r2SCAN gives a LaSn₃/ZnO(101̄0) Schottky contact an interface energy of -0.87 J/m².
r2SCAN gives a La₅Si₃/Si(001) Schottky contact, with Ge segregation an interface energy of -0.02 J/m².
r2SCAN predicts that Ni3Sn4 on ZnTe(001) has an interface energy of 0.84 J/m².
r2SCAN predicts that a Pt₃Ga/N-terminated diamond(001) Schottky contact has an interface energy of 3.98 J/m².
r2SCAN gives a RhIn/N-terminated diamond(110) Schottky contact an interface energy of 5.94 J/m².
r2SCAN predicts that a SrVO₃/4H-SiC(0001̄) Schottky contact has an interface energy of -2.28 J/m².
r2SCAN gives a VPt/CdTe(001) Schottky contact an interface energy of 1.25 J/m².
r2SCAN predicts that an Ir₂Si/Si(001) Schottky contact, with Ag segregation has an interface energy of 0.14 J/m².
r2SCAN predicts that a V₂C/ZnO(0001̄) Schottky contact has an interface energy of -2.49 J/m².
r2SCAN predicts that an Ir₂Si/Si(001) Schottky contact, with Pt segregation has an interface energy of -0.15 J/m².
r2SCAN predicts that a Ti₂Cu₃/Ge(110) Schottky contact has an interface energy of -0.23 J/m².
r2SCAN predicts that ErAs on GaN(0001) has an interface energy of 1.55 J/m².
r2SCAN predicts that a Ta₅Si₃/Si(111) Schottky contact, with F segregation has an interface energy of 0.54 J/m².
r2SCAN gives a VNi₂Ga/Si(110) Schottky contact an interface energy of 0.28 J/m².
r2SCAN predicts that a Sc/β-Ga₂O₃(2̄01) Schottky contact has an interface energy of -7.78 J/m².
r2SCAN gives an YPt₂/ZnSe(110) Schottky contact an interface energy of -0.12 J/m².
r2SCAN predicts that a Zr₃Fe/ZnO(0001̄) Schottky contact has an interface energy of -4.69 J/m².
r2SCAN gives La2Ni3 on CdSe(10-10) an interface energy of -1.90 J/m².
r2SCAN predicts that an Au₅Sn/c-BN(110) Schottky contact has an interface energy of 3.22 J/m².
r2SCAN predicts that a TaRu/H-terminated diamond(001) Schottky contact has an interface energy of 2.12 J/m².
r2SCAN gives a PtSn₂/O-terminated diamond(111) Schottky contact an interface energy of -2.11 J/m².
r2SCAN gives a NiB/diamond(110) Schottky contact an interface energy of 3.72 J/m².
r2SCAN gives a Zr₂Si/AlAs(110) Schottky contact an interface energy of 1.04 J/m².
r2SCAN gives YC2 on BP(001) an interface energy of -0.04 J/m².